LaYbH2O4 in Pm, biaxial ε∥ = -0.8%, (100) plane by DFT-HSE06 -> strong-absorption onset (α = 10 μm⁻¹) 6.603 eV, reflectance (589 nm) 8.564 %, RI at 589 nm 1.827, imaginary part of the refractive index at 589 nm 0.000, RI at 193 nm 2.247, imaginary part of the refractive index at 193 nm 0.085